Simulation summary

* β-NaFeO2-type MgSiN2, Mg–Si antisite pair, charge: 0: r²SCAN formation energy of a close antisite pair 3.18 eV
* ScFe6Sn6 [P6/mmm], Sc and Sn on each other's sites, charge: 0: r²SCAN formation energy of a close antisite pair 1.72 eV
* V6CS2 [C2/m], C–S antisite pair, charge: 0: r²SCAN formation energy of a close antisite pair 2.40 eV
* zirconium silicide Zr2Si [I4/mcm], Si–Zr antisite pair, charge: 0: r²SCAN formation energy of a close antisite pair 4.31 eV
* Fe2AlB2 [Cmmm], Al and Fe on each other's sites, charge: 0: r²SCAN formation energy of a close antisite pair 1.98 eV
* calcium iron oxide Ca3Fe2O7 [Cmc21], Ca–Fe antisite pair, charge: 0: r2SCAN+U formation energy of a close antisite pair 2.46 eV
* Mg3NF3 [Pm-3m], F–N antisite pair, charge: 0: r²SCAN formation energy of a close antisite pair 4.32 eV
* ilmenite-type ZnGeO3, Ge–Zn antisite pair, charge: 0: r²SCAN formation energy of a close antisite pair 1.68 eV
* Ti-W compound TiW [Fd-3m], Ti–W antisite pair, charge: 0: r²SCAN formation energy of a close antisite pair 0.06 eV
* CuSiO3 [Pmma], Cu–Si antisite pair, charge: 0: r2SCAN+rVV10 formation energy of a close antisite pair 3.24 eV
* tephroite (Mn2SiO4), Mn–Si antisite pair, charge: 0: r2SCAN+U formation energy of a close antisite pair 3.11 eV
* LaCuSi [P63/mmc], Cu and Si on each other's sites, charge: 0: r²SCAN formation energy of a close antisite pair 0.79 eV
* V2RhC [P63/mmc], Rh and V on each other's sites, charge: 0: r²SCAN formation energy of a close antisite pair 2.07 eV
* rhodium ruthenium sulfide RhRuS4 [P21/c], Rh–Ru antisite pair, charge: 0: r²SCAN formation energy of a close antisite pair 0.08 eV
* B19 MoRh [Pmma], Mo and Rh on each other's sites, charge: 0: r²SCAN formation energy of a close antisite pair 0.90 eV
* Mn3Al5 [I4/mmm], Al and Mn on each other's sites, charge: 0: r²SCAN formation energy of a close antisite pair 0.20 eV